Calculated properties

Calculations on the band of the bend of OH bonded to Si (the highest in wavenumber of 3 such; one mode per cell) at the reacting site before the step Hf-O-H* + TiCl4 → Hf-O-TiCl3* + HCl (earlier: HfCl4 binds at O-H and loses Cl as HCl, then H2O replaces the grafted group's Cl with OH, releasing HCl (three times)) on Q³ α-cristobalite SiO$_2$(101) surface (4.9 SiOH nm⁻²) (A$_{cell}$ = 1.6 nm²) with PBEsol (remark: not checked against measurements) yield an infrared intensity per cell for polarization perpendicular to the surface of 27 km/mol.